L12 ScIr3 in Pm-3m was studied in optB86b-vdW, where its near-Fermi-level density of states (DOS, window half-width ≈ 0.2 eV) equals 1.032 states/eV per atom, its Voigt–Reuss–Hill shear modulus equals 123.5 GPa, its E_Hill equals 320.0 GPa, its elastic stiffness c11 equals 354.6 GPa, its elastic stiffness c12 equals 213.5 GPa and its elastic stiffness c44 equals 179.7 GPa.

HfW2N3 in P-3m1 (on the lattice of HfNb2N3) was studied in r2SCAN meta-GGA, where its near-Fermi-level density of states (DOS, window half-width ≈ 0.2 eV) equals 0.390 states/eV per atom.

Within GGA-PBE, HfSe6Zr2 in P-3m1 (at a pressure of 2 GPa) (remark: doubtful) is found to have a near-Fermi-level density of states (DOS, window half-width ≈ 0.2 eV) of 0.392 states/eV per atom.

Within DFT-LDA, Al4CoCuNi2 in Pmmm (under uniaxial strain of +1.5% in the [001] direction) is found to have a near-Fermi-level density of states (DOS, window half-width ≈ 0.2 eV) of 0.475 states/eV per atom.

Si4Ti3V in Pmmm was studied in GGA-PBE, where its near-Fermi-level density of states (DOS, window half-width ≈ 0.2 eV) equals 0.643 states/eV per atom.

MnSi2Ti in P21 (under uniaxial strain of -1% in the [001] direction) was studied in GGA-PBEsol, where its near-Fermi-level density of states (DOS, window half-width ≈ 0.2 eV) equals 0.641 states/eV per atom, its spin polarization near EF equals 4.03 %, its maximum local spin moment equals 0.573 μB, its ΔE vs. the undeformed cell equals 0.839 meV per atom and its uniaxial stress (tension positive) equals -2.033 GPa.

HfNTi in Cmmm was studied in r2SCAN+SOC, where its near-Fermi-level density of states (DOS, window half-width ≈ 0.2 eV) equals 0.411 states/eV per atom.

Within DFT-LDA, PtNi3Si4 in Pm is found to have a near-Fermi-level density of states (DOS, window half-width ≈ 0.2 eV) of 0.270 states/eV per atom.